The (S(O)–La(Hf)) defect complex in monoclinic hafnium(IV) oxide (charge +1, on the O site with 3 Hf at 2.04 to 2.14 Å, atom: Hf with 6 O at 2.03 to 2.26 Å and 1 S at 2.52 Å, 2.3 Å from the defect) was studied in DFT-r2SCAN, where its Bader charge of Hf (ground state) equals 2.54 e and its change in the Bader charge of Hf (from the perfect crystal) equals -0.11 e.